Calculated properties

Compound & Symmetry & experiment & Method & Formation energy from the elements [eV per atom] \\
\hline
Mo$_4$N$_3$ & Imm2, orthorhombic & - & r2SCAN+rVV10 & -0.54 \\
C15 LaRh$_2$ & - & - & r2SCAN meta-GGA & -0.73 \\
ζ-vanadium(V) oxide & - & V2O5 (Pmmn): formation enthalpy -1551.3 kJ/mol, or -2.2969 eV/atom (298 K) & HSE06 hybrid DFT & -2.32 \\
MgW2N4 & Pnnm & - & r2SCAN meta-GGA & -0.59 \\
WMnB & Pnma & - & r2SCAN meta-GGA & -0.35 \\
Sr2BN2F & Pnma & - & r2SCAN meta-GGA & -2.00 \\
CuMg9O10 & C2/m & - & r2SCAN+U & -2.80 \\
Ge$_7$NbSc$_{13}$Se$_7$ & R3, rhombohedral & - & HSE06 hybrid DFT & -1.30 \\
silicon carbide & P$\bar{3}$m1, trigonal & SiC (phase not stated): formation enthalpy -15 kcal/mol (298 K) & r2SCAN meta-GGA & -0.20 \\
AgBeCuSiTe$_4$ & I$\bar{4}$, tetragonal & - & HSE06 hybrid DFT & -0.22 \\
CaCuH$_5$Mg & Ama2, orthorhombic & - & r2SCAN meta-GGA & -0.32 \\
BO$_3$Rh & Pnma, orthorhombic & - & r2SCAN meta-GGA & -1.68 \\